DFT results

Formula  Space group  Case  Theory  Remark  Result
theta-alumina  C2/m, No. 12  Va_O defect, charge -1, spin 1/2, on the O site with 3 Al at a mean 1.79 Å, about Cs symmetry, nucleus: O with 3 Al at 1.75 to 1.87 Å, 5.73 Å from the atom with the most spin  DFT-HSE06  -  isotropic hyperfine interaction with the oxygen-17 nucleus -15.7 MHz; oxygen-17 anisotropic hyperfine constant b, defined by A∥ = a + 2b -1.94 MHz; e²qQ/h for ¹⁷O 3.39 MHz; quadrupole asymmetry parameter 0.14; Voronoi atomic spin population ρ 0.028 electrons; PAW-sphere s spin population of the atom 0.002 electrons
rhombohedral nickel subsulfide  -  r²SCAN geometry  r²SCAN + Boltzmann transport with a constant mean free path  not checked against measurements  transverse orbital magnetoresistance ratio averaged over three axes for field times mean free path of 100 T nm 0.34 %; transverse orbital magnetoresistance ratio averaged over three axes for field times mean free path of 1000 T nm 17 %; longitudinal orbital MR (three-axis average, field × mean free path = 100 T nm) 0.083 %; longitudinal orbital MR (three-axis average, field × mean free path = 1000 T nm) 3.7 %
hydroxylated m-HfO₂(-111), OH_t = 2.3 nm⁻² and OH_br = 2.3 nm⁻² (t = terminal, br = bridging)  -  reaction O-HfBr3* + H2O → O-HfBr2(OH)* + HBr (co-reactant's ligand exchange; following O-H* + HfBr4 → O-HfBr3* + HBr; the grafted Hf is bonded to two O and one OH of the surface), 1.31 nm² supercell  HSE06-D3(BJ)//r²SCAN+rVV10  r2SCAN+rVV10 missed its lab check on barriers; a higher saddle may lie on the way; a lower path may exist; other bonds change too; the barrier may be largely the molecule's release from another site  ΔE‡ (from the adsorbed state) 1.68 eV; ΔE‡ measured from the infinitely separated reactants 0.02 eV; barrier for the back reaction out of an intermediate 0.66 eV; overall energy barrier including desorption (largest rise from any state to a later one) 2.04 eV
the gas-phase reaction As(NH2)3 → As(NH2)2 + NH2  -  -  PBE0-D3(BJ)  -  d_reactant(As-N), leaving ligand 1.856 angstrom; total Wiberg-Mayer bond order to the leaving ligand 0.90; relaxed force constant of the breaking bond 304 N/m; Bader charge of the leaving ligand in the reactant -0.48 e; electronic bond dissociation energy without fragment relaxation 329 kJ mol⁻¹
SiMe3F adsorbed on bare Ge(100), with buckled dimers (p(2×2))  -  undissociated, 0.78 molecules/nm²  ωB97M-V//r²SCAN+rVV10  the same calculation in r2SCAN+rVV10 missed its lab check  E_ads (negative for stable adsorption) -0.72 eV
gaseous MoCp2Me  -  name: bis(cyclopentadienyl)(methyl)molybdenum  ωB97X-D3(BJ)  -  zero-point energy 5.644 eV
iridium  Fm-3m, No. 225  In_Ir at the ISF on the (111) plane  DFT-r2SCAN  not checked against measurements  ΔE_seg (site adjacent to the fault plane, nearest position, negative = segregation favored) -0.320 eV
alpha-quartz silica  -  Auᵢ defect  DD-RSH-CAM  a lower state may be missing; this method missed its lab check  q_min (lowest stable charge state) -1 e